ωB97M-V//ωB97X-D3(BJ) run on dissociative attachment of a free electron to an isolated TiCl molecule producing Ti and Cl⁻ (remark: not checked against measurements; a ground state's spin is unsure) finished: reaction threshold energy from thermochemistry at 0 K = 0.75 eV
PBE0-D3(BJ)//ωB97X-D3(BJ) run on gas-phase dissociative ionization e⁻ + W(CO)5(CNMe) → W(CO)5⁺ + CNMe + 2 e⁻, CNMe: methyl isocyanide (remark: not checked against measurements) finished: reaction threshold energy from thermochemistry at 0 K = 10.62 eV
HSE run on O vacancy in amorphous In–Ga–O with a cation ratio In:Ga of 1:1, mean over 4 sites with 2 In + 1 Ga around the O site (remark: a learned potential made the glass; probably too shallow; leaves out levels buried in the valence band; some of its traps are shallow in r2SCAN, and may ionise in a larger cell) finished: occupied defect-state KS energy minus CBM energy, charge 0 = -1.61 eV
LAK on r2SCAN geometries run on a-InGaZnO₄, Ga atom (bonded to 4 O at 1.79 to 1.95 Å), defect-free, quenched sample 1 (remark: such values missed their lab check; a learned potential made the glass) finished: ⁷¹Ga quadrupolar coupling constant C_Q = 22.1 MHz
B3LYP-D4/C-PCM run on Si–O bond cleavage in Si(OH)₃-OSi(OH)₃ (a cluster model of SiO₂) by aqueous F⁻ in the presence of NH₄⁺, 3 further explicit waters, etchant at 1 mol/L, its parts already together, associative path (remark: this method missed its lab check) finished: Gibbs free energy increase at 25 °C between the two points that define the ωB97M-V barrier = 49.0 kJ/mol
r2SCAN+rVV10//rev-vdW-DF2 run on reaction Mo(CH2CHCH2)Cp(CO)2* → Mo(CH2CHCH)Cp(CO)2* + H* on Mo(110) precovered with 4.6 H per nm², 1.75 nm² cell (remark: the same calculation in rev-vdW-DF2 missed its lab check on clean surfaces' barriers; a bond is so stretched that an adsorbate may be little more than its pieces; an adsorbed state may be short-lived) finished: barrier height from the adsorbed reactant to the transition state = 0.59 eV
vdW-DF2 run on atomic O adsorbed on bare CoSi2(111), ending in a Si-Co-Si trilayer, coverage 0.91 per nm² (remark: not checked against measurements; a bond of the surface opens) finished: E_slab+ads − E_slab − E_ads,free = -5.46 eV, adsorption energy referenced to half a gas-phase O₂ molecule = -2.76 eV
RPBE//rev-vdW-DF2 run on cyclo[C(CH(CH)(CH₂))CCHC(CH₃)(O)CCH] adsorbate on the (101̄5) surface of ruthenium (remark: the same calculation in rev-vdW-DF2 missed its lab check) finished: ΔEf (vs. CH₄(g), H₂O(g), H₂(g)) = 13.17 eV